Calculated properties

Mo3Si (Pm-3n), (211) surface, outer planes as cut: Mo2/Mo2/Mo2Si2/Mo2 at depths of 0.0/1.0/1.5/2.0 Å / r²SCAN+rVV10//rev-vdW-DF2 (remark: not checked against measurements) / work function: 3.8 eV
amorphous SiO₂ surface bearing 4.1 OH groups per nm², reaction O-H* + WF6 → O-WF5* + HF at a full inhibitor layer of acetic acid (bound by AcOH + OH* → C2H3O2* + H2O; 3.4 per nm²), lateral cell area 1.45 nm², under 10 Pa of gas / transition-state theory on optB88-vdW//r²SCAN+rVV10 (remark: not checked against measurements; one patch of a glass that a learned potential made; the slab has a lower form; with estimated vibrations) / log10 of the rate constant of the reaction from the adsorbed state in s⁻¹ (400 °C): -2.9
the first transition state in the aqueous cleavage of the Si-H bond of Si-H at a corner of a ten-atom cage cut from silicon and capped with H, as on a (111) face (a cluster model of silicon) by HF2⁻, 3 further explicit waters, etchant at 1 mol/L, associative path; at this point: Si-F forms and 2 H transfers / ωB97M-V/SMD//B3LYP-D4 / Si-H Wiberg bond order (bond to the leaving group): 0.93 / intrinsic atomic orbital charge on the central Si: 0.26 e / intrinsic atomic orbital charge on the leaving H: -0.12 e / Si-F Wiberg bond order (forming bond): 0.16
substitutional aluminum (Al_Ga) with additional fluorine near the a-Al₂O₃/a-InGaZnO₄ heterointerface, 2.2 angstroms inside the InGaZnO₄ (amorphous) from interface 1 / r²SCAN (remark: one site in one model; a metastable level in HSE06; the glass itself may hold the carrier; the same calculation in HSE06 missed its lab check) / transition level above valence band of amorphous InGaZnO4 (+1/0): 0.27 eV
decomposition of surface-bound CH₃CHOH to surface-bound CH₂CHOH and hydrogen adatom on Ir(111) / r²SCAN+rVV10//rev-vdW-DF2 (remark: not checked against measurements) / reaction energy (each species adsorbed separately): -0.28 eV
bromine–iodine neutral-atom pair in isolation, spin treatment: unrestricted, state: lowest found / scalar-relativistic r²SCAN / expectation value of S² (0.3 Å apart): 6.02 / expectation value of S² (0.35 Å apart): 2.01 / expectation value of S² (0.4 Å apart): 2.01 / expectation value of S² (0.45 Å apart): 2.00 / expectation value of S² (0.5 Å apart): 12.01 / expectation value of S² (0.6 Å apart): 6.01
a 6-atom Bi cluster on Si(100)-(2×1), with one H on each dimer atom, lowest form found, unreacted with the surface / r²SCAN+rVV10 (remark: this method missed its lab check) / binding energy per atom against free atoms (positive if bound): 2.08 eV / energy to split into adsorbed clusters of 4 and 2 atoms: 1.63 eV
trinickel silicide (Pm3̄m, No. 221), V_Ni–C complex / r²SCAN (remark: not checked against measurements) / log10 of the vacancies per host atom needed to trap half of the C (100 °C): -8.3 / log10 of the vacancies per host atom needed to trap half of the C (400 °C): -5.0 / log10 of the vacancies per host atom needed to trap half of the C (800 °C): -3.6
the second intermediate in the aqueous cleavage of the B-O bond of B(OH)2-OSi(OH)3 (a cluster model of borosilicate glass) by NH2OH (by its O), 3 further explicit waters, etchant at 1 mol/L, associative path; at this point: adduct / ωB97M-V/SMD//B3LYP-D4 / B-O Wiberg bond order (bond to the leaving group): 0.51 / intrinsic atomic orbital charge on the central B: 0.89 e / intrinsic atomic orbital charge on the leaving O: -0.79 e
amorphous-phase AlF₃, ligand transfer F* + AlCl(CH3)2 → CH3* + AlFCl(CH3), which hands CH3 to a top Al atom (originally bonded to 5 F), A = 1.39 nm² per surface cell / rev-vdW-DF2//r²SCAN+rVV10 (remark: not checked against measurements; one site of one small amorphous model) / adsorption energy before reaction (negative if bound): -1.84 eV / reaction energy (from the separated reactants to the separated products): -0.12 eV / reaction energy (from the separated reactants to the adsorbed products, before desorption): -1.64 eV / desorption energy of the gaseous product: 1.52 eV
cleavage of the Ga–Sb bond by HBr in water for the GaCl₂(H₂O)-SbH₂ cluster model of GaSb, with 3 extra waters treated explicitly, 1 mol L⁻¹ preassembled etchant, metal first coordinates the incoming group / ωB97M-V/C-PCM//B3LYP-D4 (remark: this method missed its lab check; the metal has fewer neighbors than in many solids, so may react far more easily than its film; the metal may hold too few waters; ωB97M-V's barriers on metals are below measured ones) / Gibbs energy barrier at 25 °C (largest rise from the reactants or any minimum reached first): 78.0 kJ/mol / log10 of the Eyring rate per bond in s⁻¹ (25 °C, 1 mol/L of preassociated etchant): -0.9
Ta2AlC (P63/mmc), neutral Ta vacancy, removed Ta referred to the pure element / r²SCAN (remark: not checked against measurements) / formation energy: 3.3 eV